Computed values

Compound	Case	Method	Remark	Quadrupole coupling C_Q of ⁶⁷Zn [MHz]
amorphous gallium zinc oxide with an atomic Ga:Zn ratio of 1:1	Zn atom (bonded to 4 O; 2.28 Å from the defect) at an O vacancy holding two H (charge +2; as one H on metal and a hydroxyl; the missing O was bonded to 2 Ga and 1 Zn; nearest metals Ga at 1.7 Å, Ga at 1.9 Å, Zn at 2.3 Å, Zn at 2.7 Å and Ga at 3.4 Å)	LAK on r2SCAN geometries	such values missed their lab check; a learned potential made the glass	30.4
amorphous In-Zn oxide (In:Zn = 1:3)	Zn atom (bonded to 4 O at 1.98 to 2.05 Å) (the lower in coupling of 2 such), defect-free, quenched sample 7	LAK on r2SCAN geometries	such values missed their lab check; a learned potential made the glass	22.0
amorphous In-Zn oxide (In:Zn = 1:5)	Zn atom (bonded to 4 O; to 5 O without the defect; 2.29 Å from the defect) at interstitial H (charge -1; as a hydroxyl; nearest metals Zn at 2.3 Å, Zn at 2.3 Å, Zn at 2.5 Å, Zn at 2.5 Å and In at 2.6 Å)	LAK on r2SCAN geometries	such values missed their lab check; a learned potential made the glass; it may ionize in a larger cell; metals trap two of the electrons, and in HSE06 such forms are almost never as stable as charge +1; the sign means little, as η is near 1	-21.4
amorphous gallium zinc oxide with an atomic Ga:Zn ratio of 1:5	Zn atom (bonded to 5 O; 3.06 Å from the defect) at interstitial H (charge -1; as a hydroxyl; nearest metals Zn at 2.3 Å, Zn at 2.3 Å, Zn at 2.4 Å, Zn at 2.6 Å and Zn at 2.9 Å)	LAK on r2SCAN geometries	such values missed their lab check; a learned potential made the glass; it may ionize in a larger cell; metals trap two of the electrons, and in HSE06 such forms are almost never as stable as charge +1; includes a lasting rearrangement of the glass; the sign means little, as η is near 1	8.7
amorphous gallium zinc oxide with an atomic Ga:Zn ratio of 1:2	Zn atom (bonded to 4 O; 3.79 Å from the defect) at an O vacancy holding two H (charge 0; as two H on metals; the missing O was bonded to 2 Ga and 1 Zn; nearest metals Zn at 1.7 Å, Ga at 2.3 Å, Ga at 2.3 Å, Zn at 3.4 Å and Ga at 3.4 Å)	HSE06 on r2SCAN geometries	such values missed their lab check; a learned potential made the glass	32.5
amorphous indium zinc oxide with an atomic In:Zn ratio of 1:2	Zn atom (bonded to 4 O; 3.91 Å from the defect) at an O vacancy holding two H (charge 0; as two H on metals; the missing O was bonded to 1 In and 3 Zn; nearest metals Zn at 1.9 Å, Zn at 2.0 Å, In at 2.1 Å, Zn at 2.7 Å and Zn at 2.9 Å)	LAK on r2SCAN geometries	such values missed their lab check; a learned potential made the glass	27.2
amorphous gallium zinc oxide with an atomic Ga:Zn ratio of 2:1	Zn atom (bonded to 4 O; 3.86 Å from the defect) at interstitial H (charge -1; as H on metal; nearest metals Zn at 1.7 Å, Zn at 1.7 Å, Ga at 2.5 Å, Ga at 3.1 Å and Ga at 3.3 Å)	HSE06 on r2SCAN geometries	such values missed their lab check; a learned potential made the glass; usually not the lowest form at this charge; includes a lasting rearrangement of the glass; the sign means little, as η is near 1	-10.7